Compound  Space group  Theory  Result
monoclinic Ag₃Fe(AsO₄)₂  C2/m, monoclinic  r2SCAN+U  density of states effective mass for electrons 0.37 mₑ; Nc at room temperature 5.6e+18 cm^-3; energy separation to the next conduction band of the same spin 0.34 eV; effective hole mass 5.1 mₑ; valence band DOS mass 7.6 mₑ; effective valence band density of states (300 K) 5.3e+20 cm^-3
triclinic Li₄Mn₅O₁₀  P1̄, triclinic  r2SCAN+U  density of states effective mass for electrons 2.1 mₑ; Nc at room temperature 7.5e+19 cm^-3; energy separation to the next conduction band of the same spin 0.38 eV; effective hole mass 3.6 mₑ; valence band DOS mass 7.5 mₑ; effective valence band density of states (300 K) 5.2e+20 cm^-3
triclinic C₃₄H₂₈O₂  P1̄, triclinic  r2SCAN+rVV10  density of states effective mass for electrons 8.0 mₑ; Nc at room temperature 5.7e+20 cm^-3; energy separation between the two lowest conduction bands 0.17 eV; effective hole mass 25 mₑ; valence band DOS mass 10 mₑ; effective valence band density of states (300 K) 8.3e+20 cm^-3
tetragonal Ca₂CuScO₃Se  P4/nmm, tetragonal  r²SCAN  density of states effective mass for electrons 0.36 mₑ; Nc at room temperature 5.4e+18 cm^-3; energy separation between the two lowest conduction bands 0.50 eV; effective hole mass 1.3 mₑ; valence band DOS mass 3.8 mₑ; effective valence band density of states (300 K) 1.8e+20 cm^-3
monoclinic BaGeV₂O₈  C2/m, monoclinic  r²SCAN  density of states effective mass for electrons 9.5 mₑ; Nc at room temperature 7.4e+20 cm^-3; energy separation between the two lowest conduction bands 0.32 eV; effective hole mass 2.7 mₑ; valence band DOS mass 3.9 mₑ; effective valence band density of states (300 K) 1.9e+20 cm^-3
Ca2AgSbO6  P21/m  r²SCAN  density of states effective mass for electrons 1.9 mₑ; Nc at room temperature 6.8e+19 cm^-3; energy separation between the two lowest conduction bands 1.45 eV; effective hole mass 4.1 mₑ; valence band DOS mass 14 mₑ; effective valence band density of states (300 K) 1.3e+21 cm^-3
trigonal SrCuTeO₆  P312, trigonal  r²SCAN  density of states effective mass for electrons 10 mₑ; Nc at room temperature 8e+20 cm^-3; energy separation to the next conduction band of the same spin 0.33 eV; effective hole mass 11 mₑ; valence band DOS mass 7.5 mₑ; effective valence band density of states (300 K) 5.2e+20 cm^-3
triclinic C₁₁H₁₃CrNO₅S  P1̄, triclinic  r2SCAN+rVV10  density of states effective mass for electrons 8.5 mₑ; Nc at room temperature 6.3e+20 cm^-3; energy separation between the two lowest conduction bands 0.00 eV; valence band DOS mass 24 mₑ; effective valence band density of states (300 K) 3e+21 cm^-3; VB1–VB2 splitting 0.01 eV
monoclinic Ca₂La₂MgTi₃O₁₂  P2₁/c, monoclinic  r²SCAN  density of states effective mass for electrons 2.3 mₑ; Nc at room temperature 8.9e+19 cm^-3; energy separation between the two lowest conduction bands 0.02 eV; effective hole mass 2.8 mₑ; valence band DOS mass 6.5 mₑ; effective valence band density of states (300 K) 4.1e+20 cm^-3
rhombohedral Fe₂ScTiO₆  R3, rhombohedral  r2SCAN+U  density of states effective mass for electrons 8.9 mₑ; Nc at room temperature 6.7e+20 cm^-3; energy separation to the next conduction band of the same spin 0.04 eV; energy of the opposite-spin conduction band minimum above the CBM 0.86 eV; effective hole mass 22 mₑ; valence band DOS mass 19 mₑ
rhombohedral MnPaBr₆  R3̄, rhombohedral  r2SCAN+U+rVV10  density of states effective mass for electrons 4.3 mₑ; Nc at room temperature 2.2e+20 cm^-3; energy separation to the next conduction band of the same spin 0.06 eV; energy of the opposite-spin conduction band minimum above the CBM 0.49 eV; valence band DOS mass 26 mₑ; effective valence band density of states (300 K) 3.4e+21 cm^-3
monoclinic FrH₂  C2/m, monoclinic  r2SCAN+rVV10  density of states effective mass for electrons 2.2 mₑ; Nc at room temperature 8e+19 cm^-3; energy separation between the two lowest conduction bands 1.19 eV; effective hole mass 1.2 mₑ; valence band DOS mass 2.3 mₑ; effective valence band density of states (300 K) 8.5e+19 cm^-3
orthorhombic BaGdCuSeS₂  Cmcm, orthorhombic  r2SCAN+rVV10  density of states effective mass for electrons 0.77 mₑ; Nc at room temperature 1.7e+19 cm^-3; energy separation to the next conduction band of the same spin 0.39 eV; effective hole mass 0.97 mₑ; valence band DOS mass 1.1 mₑ; effective valence band density of states (300 K) 3e+19 cm^-3
orthorhombic Cd₄SeS₃  Pmn2₁, orthorhombic  r2SCAN+rVV10  density of states effective mass for electrons 0.14 mₑ; Nc at room temperature 1.4e+18 cm^-3; energy separation between the two lowest conduction bands 1.49 eV; effective hole mass 1.2 mₑ; valence band DOS mass 1.7 mₑ; effective valence band density of states (300 K) 5.4e+19 cm^-3
tetragonal Sr₂RhTaO₆  I4/m, tetragonal  r²SCAN  density of states effective mass for electrons 2.0 mₑ; Nc at room temperature 7.3e+19 cm^-3; energy separation between the two lowest conduction bands 0.17 eV; effective hole mass 2.3 mₑ; valence band DOS mass 8.9 mₑ; effective valence band density of states (300 K) 6.7e+20 cm^-3
CsH2PO4  P21/m  r²SCAN  density of states effective mass for electrons 0.48 mₑ; Nc at room temperature 8.2e+18 cm^-3; energy separation between the two lowest conduction bands 1.67 eV; effective hole mass 6.6 mₑ; valence band DOS mass 8.1 mₑ; effective valence band density of states (300 K) 5.8e+20 cm^-3
rhombohedral TaV₂MoO₆  R3, rhombohedral  r2SCAN+U  density of states effective mass for electrons 11 mₑ; Nc at room temperature 9.1e+20 cm^-3; energy separation to the next conduction band of the same spin 0.00 eV; effective hole mass 33 mₑ; valence band DOS mass 15 mₑ; effective valence band density of states (300 K) 1.4e+21 cm^-3
orthorhombic Fr₂RbMnO₄  Imm2, orthorhombic  r2SCAN+U  density of states effective mass for electrons 4.4 mₑ; Nc at room temperature 2.3e+20 cm^-3; energy separation to the next conduction band of the same spin 0.10 eV; effective hole mass 21 mₑ; valence band DOS mass 16 mₑ; effective valence band density of states (300 K) 1.7e+21 cm^-3
monohydrocalcite (CaCO₃·H₂O)  -  r2SCAN+rVV10  density of states effective mass for electrons 0.87 mₑ; Nc at room temperature 2e+19 cm^-3; energy separation between the two lowest conduction bands 0.32 eV; effective hole mass 42 mₑ; valence band DOS mass 19 mₑ; effective valence band density of states (300 K) 2.1e+21 cm^-3
cubic LiHfNiGa  F4̄3m, cubic  r²SCAN  density of states effective mass for electrons 4.7 mₑ; Nc at room temperature 2.6e+20 cm^-3; energy separation between the two lowest conduction bands 1.56 eV; effective hole mass 0.69 mₑ; valence band DOS mass 3.8 mₑ; effective valence band density of states (300 K) 1.9e+20 cm^-3
monoclinic Cs₂KTl₃F₆  C2/m, monoclinic  r²SCAN  density of states effective mass for electrons 2.3 mₑ; Nc at room temperature 8.7e+19 cm^-3; energy separation between the two lowest conduction bands 0.64 eV; effective hole mass 5.2 mₑ; valence band DOS mass 9.6 mₑ; effective valence band density of states (300 K) 7.4e+20 cm^-3
orthorhombic Li₂(NH₃BH₃)(BH₄)₂  Pnma, orthorhombic  r²SCAN  density of states effective mass for electrons 3.6 mₑ; Nc at room temperature 1.7e+20 cm^-3; energy separation between the two lowest conduction bands 0.00 eV; effective hole mass 3.4 mₑ; valence band DOS mass 6.4 mₑ; effective valence band density of states (300 K) 4.1e+20 cm^-3
orthorhombic RbYMnSe₃  Cmcm, orthorhombic  r2SCAN+rVV10  density of states effective mass for electrons 4.2 mₑ; Nc at room temperature 2.2e+20 cm^-3; energy separation to the next conduction band of the same spin 0.03 eV; effective hole mass 2.8 mₑ; valence band DOS mass 5.1 mₑ; effective valence band density of states (300 K) 2.9e+20 cm^-3
K2LiPSe4  Fddd  r2SCAN+rVV10  density of states effective mass for electrons 2.1 mₑ; Nc at room temperature 7.5e+19 cm^-3; energy separation between the two lowest conduction bands 0.29 eV; effective hole mass 1.2 mₑ; valence band DOS mass 2.0 mₑ; effective valence band density of states (300 K) 6.9e+19 cm^-3
Ca2AgCoN2  Pmmm  r²SCAN  density of states effective mass for electrons 1.5 mₑ; Nc at room temperature 4.7e+19 cm^-3; energy separation to the next conduction band of the same spin 0.16 eV; effective hole mass 0.38 mₑ; valence band DOS mass 0.38 mₑ; effective valence band density of states (300 K) 6e+18 cm^-3
orthorhombic Nd₂CuScS₅  Cmc2₁, orthorhombic  r²SCAN  density of states effective mass for electrons 2.7 mₑ; Nc at room temperature 1.1e+20 cm^-3; energy separation between the two lowest conduction bands 0.24 eV; effective hole mass 0.79 mₑ; valence band DOS mass 1.1 mₑ; effective valence band density of states (300 K) 2.8e+19 cm^-3
monoclinic Ba₂CeAg₂Se₅  C2/m, monoclinic  r2SCAN+rVV10  density of states effective mass for electrons 20 mₑ; Nc at room temperature 2.3e+21 cm^-3; energy separation between the two lowest conduction bands 0.00 eV; effective hole mass 1.0 mₑ; valence band DOS mass 1.3 mₑ; effective valence band density of states (300 K) 3.6e+19 cm^-3
tetragonal AcSbOSe₂  P4/nmm, tetragonal  r2SCAN+rVV10  density of states effective mass for electrons 0.72 mₑ; Nc at room temperature 1.5e+19 cm^-3; energy separation between the two lowest conduction bands 0.00 eV; effective hole mass 0.056 mₑ; valence band DOS mass 0.45 mₑ; effective valence band density of states (300 K) 7.5e+18 cm^-3
rhombohedral CsK₂Au₃P₂  R3̄m, rhombohedral  r2SCAN+rVV10  density of states effective mass for electrons 0.34 mₑ; Nc at room temperature 5.1e+18 cm^-3; energy separation between the two lowest conduction bands 0.41 eV; effective hole mass 0.65 mₑ; valence band DOS mass 2.1 mₑ; effective valence band density of states (300 K) 7.4e+19 cm^-3
KCuIF  P3m1  r2SCAN+rVV10  density of states effective mass for electrons 0.29 mₑ; Nc at room temperature 4e+18 cm^-3; energy separation between the two lowest conduction bands 1.65 eV; effective hole mass 1.1 mₑ; valence band DOS mass 3.6 mₑ; effective valence band density of states (300 K) 1.7e+20 cm^-3
PrFe(CN)6·4H2O  Cmcm  r2SCAN+rVV10  density of states effective mass for electrons 5.6 mₑ; Nc at room temperature 3.3e+20 cm^-3; energy separation to the next conduction band of the same spin 3.32 eV; effective hole mass 7.3 mₑ; valence band DOS mass 5.6 mₑ; effective valence band density of states (300 K) 3.3e+20 cm^-3
monoclinic C₆H₁₁N₉O₁₀  P2₁, monoclinic  r2SCAN+rVV10  density of states effective mass for electrons 17 mₑ; Nc at room temperature 1.8e+21 cm^-3; energy separation between the two lowest conduction bands 0.00 eV; effective hole mass 7.5 mₑ; valence band DOS mass 6.3 mₑ; effective valence band density of states (300 K) 4e+20 cm^-3